DFT results

Formula; Symmetry; Case; Theory; Calculated bandgap [eV]; lab value
MgSc2GeO6; P-3m1; +1.6% biaxial strain in the (0001) plane, other dimensions held; HSE06 hybrid DFT; 0.32; -
W2Re; Cmmm; -; rVV10; 0.00; -
TiVWCo; Imm2; -; r2SCAN meta-GGA; 0.00; -
cubic MgScPdNi; #216; -; vdW-DF-cx; 0.00; -
orthorhombic SiGe; #45; -; DFT (PBEsol); 0.00; Si0.5Ge0.5 (alloy, amorphous): optical gap = 1.45 eV (film, hydrogenated a-Si,Ge:H, about 50 at.% Ge, glow discharge, Tauc plot)
cubic MnPd2Pb; #225; (001) plane strained biaxially by +1.2%; PBEsol+DMFT; 0.00; -
cubic Rb2LiTlCl6; #225; -; PBEsol+D3(BJ); 1.58; -
LuAsO4; P2/c; on the lattice of LuVO4; RS-DDH; 5.33; -
cubic CaPdF6; #225; (111) plane strained biaxially by +2%; DFT (PBEsol); 1.99; -
orthorhombic La2TaNb3Rh4; #21; -; HSEsol+SOC; 0.00; -
cubic SrCaSc4O8; #216; -; DFT-LDA; 3.53; -
monoclinic molybdenum diarsenide; #12; (001) plane strained biaxially by +0.8%; DFT-LDA; 0.00; unstrained MoAs2 (C2/m): band gap = 0 eV (a metal, no gap)
MgTa2Ti; P4/mmm; -; DFT (PBEsol); 0.00; -
tetragonal calcium selenogallate; #111; -; evGW0@r2SCAN; 2.56; -
cubic lutetium stannate; #227; -; optB88-vdW; 2.93; -
rhombohedral Cd3Zn2S4Se; #160; -; PBE0+SOC; 2.26; -
tetragonal ZnGa3; #139; -; HSE06 hybrid DFT; 0.00; -
LaNaS2; R3m; -; DFT (PBEsol); 2.39; -
PdSeO4; C2/c; +1.2% uniaxial strain along [100]; HSE06 hybrid DFT; 3.35; -
tetragonal HfNi2Si2; #139; +2% strain along [001], no Poisson relaxation; revTPSS; 0.00; -
monoclinic AgIn; #12; -; HSE06 hybrid DFT; 0.00; -
tetragonal LiCa2NTe; #123; -; HSEsol; 1.30; -
monoclinic SrSe3; #7; -; HSE06 hybrid DFT; 1.39; -
MgGe2S2Se; Immm; -; SCAN0; 1.75; -
Ti4WIn3; P4/mmm; -; HSE06 hybrid DFT; 0.00; -
Si2Al3; R-3m; on the lattice of Ga2Al3; DFT (PBEsol); 0.00; -
K2MgGeSe3S; Cm; -; HSE06 hybrid DFT; 3.14; -
ZrAuCuSn; F-43m; -; DFT (PBEsol); 0.00; -
rhombohedral Ra2AsI; #166; -2% axial strain in the [11-20] direction; DD-r2SCANH; 2.37; -
tetragonal HfZr2Al; #123; -; HSE06 hybrid DFT; 0.00; -
orthorhombic BaMgSe2; #63; at the lattice parameters of BaMgS2; HSE03; 2.36; -
trigonal Hg6SSeTe4; #156; -; HSE06 hybrid DFT; 0.00; -